First-principles data

reaction AlH(CH3)2* → AlH(CH3)* + CH3* on Al/Sc-terminated Al3Sc(111) precovered with 2.5 (MeCp) per nm², 2.03 nm² surface supercell by r2SCAN+rVV10//rev-vdW-DF2 (remark: this method puts whole depositions too far uphill; the surface itself rearranges; the layer rearranges into a higher form than its reference, and a lower one may exist; may include a further rebuilding of the surface) -> Δ$_{r}$E for separately adsorbed species -0.14 eV
CCHCHCC(a) → CCHCHC(a) + C(a) on the iridium (100) surface by r2SCAN+rVV10//rev-vdW-DF2 (remark: not checked against measurements) -> Δ$_{r}$E for separately adsorbed species -0.50 eV